First-principles data

We ran PET-OMAD-S (machine-learned potential) on MgBeSe4 (space group P21/c) and found that its mean atomic volume is 19.2 Å³ per atom.
When HgZn3S4 (space group P3m1) is calculated with PBEsol, the mean atomic volume is 20.7 Å³ per atom.
When MoRu3 (space group P63/mmc) ((0001) plane strained biaxially by +3%) is calculated with r2SCAN+D3(BJ), the mean atomic volume is 14.4 Å³ per atom.
We ran SevenNet-0 (machine-learned potential) on Sr2ZrHfS6 (space group P-3m1) and found that its mean atomic volume is 25.5 Å³ per atom.